First-principles data

When a neutral Br vacancy defect (Vac(Br)) in AgCsBr2 [Cmcm] is calculated with r²SCAN+rVV10, the change in total supercell magnetisation on introducing a vacancy is 1 μ_B.

We ran r2SCAN on Y6O6C2N4Te [P-3m1] and found that its net magnetization is 0.0 μB/atom.

We ran HSE06 on TlLa11Nb4O28 [P1] and found that its computed VBM–CBM gap is 3.6 eV.

When the MoNbTi (0001) surface [P3m1] is calculated with r2SCAN, the surface energy γ is 2.4 J/m^2.